Calculated properties

tetragonal C5 Zr4 (space group #87), lattice parameters set to Ti4C5 values by DFT (PBEsol) -> density of states within about 0.2 eV of the Fermi level 0.335 states/eV per atom
tetragonal Ag1 Lu2 Pd1 (space group #123), lattice parameters set to Y2PdAg values by DFT (PBEsol) -> density of states within about 0.2 eV of the Fermi level 0.671 states/eV per atom
Mg3Cu2In (space group P4/mmm) by OFR2 -> density of states within about 0.2 eV of the Fermi level 0.303 states/eV per atom
cubic Li3 P1 Te4 (space group #217) by DFT (PBEsol) -> density of states within about 0.2 eV of the Fermi level 0.183 states/eV per atom, elastic constant C11 23.45 GPa, elastic constant C12 27.34 GPa, elastic constant C44 -6.97 GPa
Hf2Ge (space group I4/mcm), +4.5% uniaxial strain along [100], other dimensions held by rev-vdW-DF2 (remark: doubtful) -> density of states within about 0.2 eV of the Fermi level 0.375 states/eV per atom
orthorhombic Al1 Au1 Ca1 Mg1 (space group #36) by r²SCAN-L -> density of states within about 0.2 eV of the Fermi level 0.428 states/eV per atom
tetragonal Ir1 Sn2 (space group #140), lattice parameters set to CoSn2 values by AM05 -> density of states within about 0.2 eV of the Fermi level 0.315 states/eV per atom
rhombohedral C4 Mo1 Ti2 W1 (space group #160) by DFT (PBEsol) -> density of states within about 0.2 eV of the Fermi level 0.350 states/eV per atom, shear modulus (Hill average) 195.2 GPa, Young's modulus (Hill average) 486.5 GPa, elastic constant C11 591.7 GPa, elastic constant C12 159.0 GPa, elastic constant C13 207.8 GPa
Zr3MoPd2Si3 (space group Amm2) by HSEsol -> density of states within about 0.2 eV of the Fermi level 0.312 states/eV per atom
beta-WB (space group #63) by LDA (VWN) -> density of states within about 0.2 eV of the Fermi level 0.404 states/eV per atom, mean Fermi velocity 6.610 10⁵ m/s
La2AlTe (space group P4/mmm) by HISS -> density of states within about 0.2 eV of the Fermi level 0.686 states/eV per atom, mean Fermi velocity 3.473 10⁵ m/s, elastic constant C11 60.63 GPa, elastic constant C12 82.07 GPa, elastic constant C13 12.44 GPa, elastic constant C33 129.7 GPa
tetragonal Al2 Cu1 Ni1 Ru1 (space group #107), uniaxial strain ∥ [110]: -1.2% by DFT (PBEsol) -> density of states within about 0.2 eV of the Fermi level 0.435 states/eV per atom, Drude plasma energy (mean over directions) 5.151 eV, resistivity times mean free path, ρλ (mean over directions) 10.40 10⁻¹⁶ Ω m², energy relative to the unstrained cell 1.387 meV/atom, uniaxial stress, positive in tension -3.088 GPa
cubic Al2 Co1 Fe1 (space group #225), P = 5 GPa by r2SCAN meta-GGA -> density of states within about 0.2 eV of the Fermi level 0.666 states/eV per atom, mean Fermi velocity 3.675 10⁵ m/s, shear modulus (Hill average) 151.7 GPa, Young's modulus (Hill average) 369.8 GPa, elastic constant C11 388.0 GPa, elastic constant C12 135.2 GPa
tetragonal Co1 Mn1 Zn4 (space group #123), under uniaxial strain of -3% in the [100] direction, other dimensions fixed by vdW-DF2 -> density of states within about 0.2 eV of the Fermi level 0.547 states/eV per atom, largest spin moment on one atom 2.395 μB
orthorhombic Sb1 Ti3 (space group #63) by MS-PBEl -> density of states within about 0.2 eV of the Fermi level 1.071 states/eV per atom
orthorhombic N3 Nb1 Ta1 Ti1 (space group #38), lattice parameters set to TaNbVN3 values by DFT (PBEsol) -> density of states within about 0.2 eV of the Fermi level 0.464 states/eV per atom, Drude plasma energy (mean over directions) 3.385 eV, resistivity times mean free path, ρλ (mean over directions) 14.50 10⁻¹⁶ Ω m²
tetragonal P1 Sr1 Zn2 (space group #119), lattice parameters set to SrAu2P values by DFT-LDA -> density of states within about 0.2 eV of the Fermi level 0.394 states/eV per atom, mean Fermi velocity 5.356 10⁵ m/s
tetragonal Al2 Cu2 Hf1 Pd2 Zr1 (space group #115) by r²SCAN+SOC -> density of states within about 0.2 eV of the Fermi level 0.388 states/eV per atom
rhombohedral C1 Ta2 Zn1 (space group #166) by DFT-LDA -> density of states within about 0.2 eV of the Fermi level 0.323 states/eV per atom, mean Fermi velocity 3.655 10⁵ m/s
orthorhombic Fe2 Mn1 (space group #63), biaxial ε∥ = +2.4%, (100) plane by r2SCAN meta-GGA -> density of states within about 0.2 eV of the Fermi level 1.218 states/eV per atom, energy relative to the unstrained cell 21.94 meV/atom, mean in-plane stress, positive in tension 14.05 GPa
rhombohedral Mg3 Zr2 (space group #166), biaxial ε∥ = +3%, (0001) plane by LDA (VWN) -> density of states within about 0.2 eV of the Fermi level 0.703 states/eV per atom
L12 Pt3In (space group Pm-3m) by SG4 -> density of states within about 0.2 eV of the Fermi level 0.751 states/eV per atom, mean Fermi velocity 3.923 10⁵ m/s
rock-salt AlP (space group #225) by r2SCAN meta-GGA -> density of states within about 0.2 eV of the Fermi level 0.287 states/eV per atom, mean Fermi velocity 6.267 10⁵ m/s
tetragonal Ga1 Mg4 Zn3 (space group #123) by r2SCAN meta-GGA -> density of states within about 0.2 eV of the Fermi level 0.316 states/eV per atom
tetragonal Li2 Mg1 S4 Sb1 (space group #121) by HSE06 hybrid DFT -> density of states within about 0.2 eV of the Fermi level 0.376 states/eV per atom
hexagonal Cu1 Lu1 Si1 (space group #186), +3% biaxial strain parallel to (0001), zero out-of-plane strain by LDA (VWN) -> density of states within about 0.2 eV of the Fermi level 0.189 states/eV per atom
MgSc2Al (space group Fm-3m) by r2SCAN meta-GGA -> density of states within about 0.2 eV of the Fermi level 0.611 states/eV per atom, mean Fermi velocity 3.528 10⁵ m/s, shear modulus (Hill average) 46.21 GPa, Young's modulus (Hill average) 113.1 GPa, elastic constant C11 94.62 GPa, elastic constant C12 54.96 GPa
trigonal Al2 N2 Ti3 V1 (space group #156) by DFT (PBEsol) -> density of states within about 0.2 eV of the Fermi level 0.540 states/eV per atom, shear modulus (Hill average) 129.2 GPa, Young's modulus (Hill average) 309.6 GPa, elastic constant C11 335.3 GPa, elastic constant C12 76.47 GPa, elastic constant C13 98.88 GPa
tetragonal Al3 As1 N2 (space group #119), lattice parameters set to Ga3N2As values by HSE06 hybrid DFT -> density of states within about 0.2 eV of the Fermi level 0.046 states/eV per atom
tetragonal Au1 Ge1 Rh2 (space group #123), lattice parameters set to Rh2CuGe values by HSE06 hybrid DFT -> density of states within about 0.2 eV of the Fermi level 0.292 states/eV per atom, mean Fermi velocity 4.969 10⁵ m/s
Zr3NiO (space group Cmcm), +2% biaxial strain in the (001) plane by optB88-vdW -> density of states within about 0.2 eV of the Fermi level 0.758 states/eV per atom
orthorhombic C1 Hf1 Nb1 Si1 (space group #31) by HSE12s -> density of states within about 0.2 eV of the Fermi level 0.408 states/eV per atom